DFT results

* cubic RuAl intermetallic [#221], freestanding 1.48-nm-thick (110)-oriented thin film, 7 monolayers, 300 K, transport along [001]: PBEsol + non-self-consistent spin-orbit coupling on rescaled r2SCAN geometries (remark: not checked against measurements; functionals differ widely on its moments) conductance per unit width in the ballistic limit (Fermi energy shifted by -0.2 eV) 22.6 G₀/nm, conductance per unit width in the ballistic limit (Fermi energy shifted by -0.1 eV) 21.9 G₀/nm, conductance per unit width in the ballistic limit (Fermi energy shifted by +0.1 eV) 20.6 G₀/nm, conductance per unit width in the ballistic limit (Fermi energy shifted by +0.2 eV) 19.2 G₀/nm
* hexagonal tantalum nitride (TaN) [#187], freestanding 1.78-nm-thick (10-10)-oriented thin film, thickness: 14 atomic layers, surfaces: nonequivalent, top termination: Ta, temperature: 300 K, current direction: [1-210]: PBEsol on rescaled r2SCAN geometries (remark: not checked against measurements) conductance per unit width in the ballistic limit (Fermi energy shifted by -0.2 eV) 10.3 G₀/nm, conductance per unit width in the ballistic limit (Fermi energy shifted by -0.1 eV) 11.6 G₀/nm, conductance per unit width in the ballistic limit (Fermi energy shifted by +0.1 eV) 8.88 G₀/nm, conductance per unit width in the ballistic limit (Fermi energy shifted by +0.2 eV) 7.28 G₀/nm
* tetragonal molybdenum silicide (MoSi2) [#139], freestanding 1.17-nm-thick (001)-oriented thin film, 9 atomic layers, Si termination top and bottom, bulk-truncated d_12(Si–Mo) = 1.29 Å, ordered Cl adatoms (9.7 nm⁻²) on the top face only, 300 K, I ∥ [010]: DFT-r2SCAN (remark: not checked against measurements; the adsorbed atoms are so close that they probably repel and overlap) ballistic conductance normalised to width 5.21 G₀/nm, ballistic conductance per unit area 0.344 ×10¹⁵ S/m², ballistic G/A as a fraction of the bulk value 3.18, relative conductivity σ/σ_bulk (constant-τ approximation, same τ for both) 2.37, ballistic conductance ratio G/G_clean (same crystallographic direction) 1.54
* cubic RhAl intermetallic [#221], freestanding 0.42-nm-thick (110)-oriented thin film, 2 monolayers, 300 K, transport along [1-10]: DFT-r2SCAN (remark: not checked against measurements) conductance per unit width in the ballistic limit (Fermi energy shifted by -0.2 eV) 5.10 G₀/nm, conductance per unit width in the ballistic limit (Fermi energy shifted by -0.1 eV) 5.45 G₀/nm, conductance per unit width in the ballistic limit (Fermi energy shifted by +0.1 eV) 5.96 G₀/nm, conductance per unit width in the ballistic limit (Fermi energy shifted by +0.2 eV) 6.61 G₀/nm
* hexagonal molybdenum phosphide (MoP) [#187], freestanding 0.8-nm-thick (0001)-oriented thin film, 5-atomic-layer slab, Mo termination on both surfaces, ordered H overlayer adsorbed on the upper one at a coverage of 5.5 atoms/nm², 300 K, current ∥ [1-100]: RPBE on rescaled r2SCAN geometries (remark: not checked against measurements; functionals differ widely on its moments) conductance per unit width in the ballistic limit (Fermi energy shifted by -0.2 eV) 7.95 G₀/nm, conductance per unit width in the ballistic limit (Fermi energy shifted by -0.1 eV) 8.34 G₀/nm, conductance per unit width in the ballistic limit (Fermi energy shifted by +0.1 eV) 6.45 G₀/nm, conductance per unit width in the ballistic limit (Fermi energy shifted by +0.2 eV) 6.16 G₀/nm
* cubic Rh [#225], freestanding 0.67-nm-thick (110)-oriented thin film, thickness: 5 atomic layers, top-side adsorbate: ordered F at 9.8 atoms/nm², temperature: 300 K, transport direction: [1-10]: DFT-r2SCAN (remark: not checked against measurements; magnetic here, unlike the bulk, perhaps spuriously; functionals differ widely on its moments) ballistic conductance normalised to width 11.7 G₀/nm, ballistic conductance per unit area 1.35 ×10¹⁵ S/m², ballistic G/A as a fraction of the bulk value 0.582, relative conductivity σ/σ_bulk (constant-τ approximation, same τ for both) 0.371, majority-spin ballistic conductance fraction G_maj/(G_maj + G_min) 57 %, ballistic conductance ratio G/G_clean (same crystallographic direction) 0.871
* cubic NiAl intermetallic [#221], freestanding 0.61-nm-thick (110)-oriented thin film, thickness: 3 atomic layers, top-side adsorbate: ordered O at 8.6 atoms/nm², temperature: 300 K, transport direction: [1-10]: PBEsol on rescaled r2SCAN geometries (remark: not checked against measurements) conductance per unit width in the ballistic limit (Fermi energy shifted by -0.2 eV) 2.56 G₀/nm, conductance per unit width in the ballistic limit (Fermi energy shifted by -0.1 eV) 2.80 G₀/nm, conductance per unit width in the ballistic limit (Fermi energy shifted by +0.1 eV) 3.28 G₀/nm, conductance per unit width in the ballistic limit (Fermi energy shifted by +0.2 eV) 2.76 G₀/nm
* Al3Sc [Pm-3m], free-standing 1.18 nm thick (111) film, 5 atomic layers, with 3.5 F atoms/nm² adsorbed in an ordered layer on the top face, 300 K, current along [10-1]: PBEsol on rescaled r2SCAN geometries (remark: not checked against measurements) conductance per unit width in the ballistic limit (Fermi energy shifted by -0.2 eV) 5.50 G₀/nm, conductance per unit width in the ballistic limit (Fermi energy shifted by -0.1 eV) 4.40 G₀/nm, conductance per unit width in the ballistic limit (Fermi energy shifted by +0.1 eV) 4.26 G₀/nm, conductance per unit width in the ballistic limit (Fermi energy shifted by +0.2 eV) 4.65 G₀/nm